trigonal CaIr2O6 (P-31m, no. 162) by r2SCAN → phonon contribution to the Helmholtz free energy (T = 50 K) 69 meV per atom, phonon contribution to the Helmholtz free energy (T = 100 K) 67 meV per atom, phonon contribution to the Helmholtz free energy (T = 200 K) 58 meV per atom, phonon contribution to the Helmholtz free energy (T = 298 K) 42 meV per atom, phonon contribution to the Helmholtz free energy (T = 600 K) -42 meV per atom, phonon contribution to the Helmholtz free energy (T = 1000 K) -209 meV per atom
defect spinel Zn2Ti3O8 by r2SCAN → pressure coefficient of the highest-frequency mode 4.8 cm-1/GPa, mode Grüneisen parameter of the highest-frequency phonon 0.90, minimum of −∂ln ωi/∂ln V over modes with ωi ≥ 50 cm-1 -0.6, bulk modulus of elasticity 140 GPa
YNb3S6 (P63/mcm) by r2SCAN → formation energy per atom -1.64 eV atom⁻¹
Mg2Cd3TeS4 (I-4m2), electrons by HSE06+SOC → maximum S²σ/τ at 300 K 1.8 ×10¹⁰ W/(m K² s), maximum S²σ/τ at 600 K 4.9 ×10¹⁰ W/(m K² s), maximum S²σ/τ at 900 K 8.8 ×10¹⁰ W/(m K² s)
Ca2AuN (Cmcm) by r2SCAN+SOC (remark: The undoped crystal's own electrons and holes change the coefficient by 10 μV/K or more up to 10²⁰ per cm³ at 300 K, up to 10²⁰ at 600 K and up to 10²¹ at 900 K, and the second set's often at heavier doping and lower temperature too. Those values, of which some even have their sign reversed, hang on the overlap, and on giving electrons and holes the same relaxation time. r2SCAN can close a real gap. HSE06 gives these bands no gap) → intrinsic Seebeck coefficient along the c axis at 300 K -37 uV/K, intrinsic Seebeck coefficient along the c axis at 600 K -19 uV/K, intrinsic Seebeck coefficient along the c axis at 900 K -3 uV/K
tetragonal BaGe2P2 (P42mc, no. 105) by r2SCAN → rms atomic displacement of barium per Cartesian direction at 298 K 0.117 Å, rms atomic displacement of germanium per Cartesian direction at 298 K 0.087 Å, rms atomic displacement of phosphorus per Cartesian direction at 298 K 0.095 Å
tetragonal Mg4MnTe5 (I-4, no. 82), at a temperature of 300 K by r2SCAN+rVV10 → phononic part of the thermal conductivity for heat flow along the crystallographic a axis 11 W/(m·K), phonon thermal conductivity along b 11 W/(m·K), lattice part of the thermal conductivity along c 11 W/(m·K)
monoclinic AgGaTeS (Cc, no. 9), at a temperature of 300 K by r2SCAN+rVV10 → a-axis lattice thermal conductivity of a single 100 nm grain 0.64 W/(m·K), lattice contribution to the thermal conductivity along b within one grain of size 100 nm 0.62 W/(m·K), single-grain lattice thermal conductivity κl (c axis, 100 nm grain) 0.80 W/(m·K)